Simulation summary

- monoclinic zirconium(IV) oxide, substitutional La impurity at the Zr site neighboring a vacancy on the O sublattice, charge 0, spin 1/2, on the O site with 3 Zr at a mean 2.09 Å, about C1 symmetry, nucleus: Zr with 7 O at 2.04 to 2.29 Å, 3.46 Å from the atom with the most spin: r²SCAN on HSE06 geometries (remark: hardly checked against measurements for such a metal; the orbital term is left out, and may be large; the isotropic part lacks core polarization; in a test radical the isotropic part was over 25% off the all-electron value) ⁹¹Zr anisotropic hyperfine coupling constant b (A∥ = a + 2b) -0.68 MHz
- ordered Hf$_{0.5}$Zr$_{0.5}$O$_{2}$ [Pc], substitutional Al impurity at the Hf site neighboring a substitutional C impurity at the O site, polar orthorhombic phase, Hf and Zr in alternate (001) planes, charge 0, spin 1/2, on the O site with 2 Hf and 1 Zr at a mean 2.11 Å, about C1 symmetry, nucleus: Zr with 7 O at 2.09 to 2.26 Å, 3.15 Å from the atom with the most spin: PBEsol on HSE06 geometries (remark: the isotropic part lacks core polarization) ⁹¹Zr anisotropic hyperfine coupling constant b (A∥ = a + 2b) -1.86 MHz